Simulation summary

1. orthorhombic IrSSb in Pca2<sub>1</sub>, free holes: r²SCAN + SOC (remark: The undoped crystal's own electrons and holes change the coefficient by 10 μV/K or more up to 10¹⁸ per cm³ at 900 K, and the second set's often at heavier doping and lower temperature too. Those values hang on the gap, and on giving electrons and holes the same relaxation time. r2SCAN usually makes a gap too narrow. HSE06 gives these bands a gap of 1.79 eV) Seebeck coefficient at 300 K (doping 1e+18 per cm³) 638 μV/K, Seebeck coefficient at 300 K (doping 1e+19 per cm³) 441 μV/K, Seebeck coefficient at 300 K (doping 1e+20 per cm³) 259 μV/K, Seebeck coefficient at 300 K (doping 1e+21 per cm³) 111 μV/K